Task: estimate the PET-OMAD-S (machine-learned potential) result for ordered Ge0.6Si0.4 in R-3m, rhombohedral ((0001) in-plane biaxial strain of +4.5%).
Answer: lowest zone-centre optic mode frequency (negative when imaginary) 51.63 cm^-1

Q: What does PET-OMAD-S+D3(BJ) (machine-learned potential) give for LaBr2I in R-3m, rhombohedral?
A: The lowest zone-centre optic mode frequency (negative when imaginary) is 47.14 cm^-1.

Task: estimate the PBEsol result for AlB3N4 in P-4m2, tetragonal.
Answer: lowest zone-centre optic mode frequency (negative when imaginary) 277.2 cm^-1, directionally averaged lattice thermal conductivity κL at 300 K 229.8 W m⁻¹ K⁻¹, lattice contribution to the thermal conductivity normal to the c axis at 300 K 270.0 W m⁻¹ K⁻¹, c-axis κ_lat at 300 K 149.5 W m⁻¹ K⁻¹ and average κL at 300 K (isotopically pure) 254.7 W m⁻¹ K⁻¹

Q: What does rVV10 give for Y3H3I2ClBr3 in Cm, monoclinic?
A: The lowest zone-centre optic mode frequency (negative when imaginary) is 80.92 cm^-1.

Q: What does PBEsol give for ZrNb5 in Cmmm, orthorhombic?
A: The lowest zone-centre optic mode frequency (negative when imaginary) is 109.6 cm^-1.

Q: What does PET-OMAD-S (machine-learned potential) give for In2SnPb in I-4m2, tetragonal (-1% [010] uniaxial strain) (remark: doubtful: it relaxed to a cell whose proportions differ from the given one's by over 8%)?
A: The lowest zone-centre optic mode frequency (negative when imaginary) is 45.20 cm^-1.

Task: estimate the r2SCAN result for TiNbZn2 in P4/mmm, tetragonal (+2% [100] uniaxial strain).
Answer: lowest zone-centre optic mode frequency (negative when imaginary) 145.9 cm^-1

Q: What does vdW-DF-C09 give for BaCuSn in P6_3/mmc, hexagonal?
A: The lowest zone-centre optic mode frequency (negative when imaginary) is 42.11 cm^-1.

Q: What does PET-MAD-S 1.6 (machine-learned potential) give for Co3Si in P6_3/mmc, hexagonal ((10-10) in-plane biaxial strain of +3%, no out-of-plane cell relaxation)?
A: The lowest zone-centre optic mode frequency (negative when imaginary) is 41.17 cm^-1.

Task: estimate the r2SCAN result for Ca2RhAgGa in Imm2.
Answer: lowest zone-centre optic mode frequency (negative when imaginary) 86.84 cm^-1

Q: What does SevenNet-0 (machine-learned potential) give for ordered K0.5Li0.5AlSi in P4mm, tetragonal?
A: The lowest zone-centre optic mode frequency (negative when imaginary) is 48.15 cm^-1.

Task: estimate the HSEsol result for ZrNbRe2 in P4/mmm (+3.38% shear strain between [100] and [001]).
Answer: lowest zone-centre optic mode frequency (negative when imaginary) 129.8 cm^-1

Q: What does PBEsol+D3(BJ) give for MgGa2Se4 in P-42m, tetragonal?
A: The lowest zone-centre optic mode frequency (negative when imaginary) is 70.73 cm^-1.

Task: estimate the r2SCAN result for ordered Rb0.5Na0.5Br in R-3m, rhombohedral.
Answer: lowest zone-centre optic mode frequency (negative when imaginary) 70.51 cm^-1, ⟨ε∞⟩ 2.581, mean long-wavelength refractive index 1.607 and birefringence n∥ − n⊥ relative to the optic axis 0.012

Task: estimate the PET-MAD-S 1.6 (machine-learned potential) result for WGe2 in I4/mmm, tetragonal (-0.5% [110] uniaxial strain).
Answer: lowest zone-centre optic mode frequency (negative when imaginary) 167.6 cm^-1

Task: estimate the PET-OMat-S (machine-learned potential) result for MgPt4PdSb in P4/mmm, tetragonal.
Answer: lowest zone-centre optic mode frequency (negative when imaginary) 65.22 cm^-1